formula & space group & functional & result \\
\hline
MgAl2O4 spinel & Fd-3m & HSE06 & calculated least direct gap 7.19 eV \\
TaOCl$_3$ & P4$_2$/mnm & HSE06 & calculated least direct gap 4.41 eV \\
CsSiI$_3$ & R3m & HSE06 & calculated least direct gap 0.71 eV; calculated band gap with spin-orbit coupling 0.68 eV \\
MoAl$_2$O$_6$ & P4$_2$/mnm & r2SCAN & calculated least direct gap 1.22 eV; calculated band gap with spin-orbit coupling 1.22 eV \\
K$_4$Cu$_3$O$_5$B & P2$_1$/m & r2SCAN+U & calculated least direct gap 1.99 eV \\
SiTe$_2$O$_8$ & P$\bar{1}$ & HSE06 & calculated least direct gap 3.63 eV; density 4.95 g/cm³ \\
Cs5KTi2O7 & P21 & HSE06 & calculated least direct gap 4.92 eV; calculated band gap with spin-orbit coupling 4.92 eV \\
ZnCdCu$_4$O$_8$ & I$\bar{4}$m2 & HSE06 & calculated least direct gap 2.51 eV \\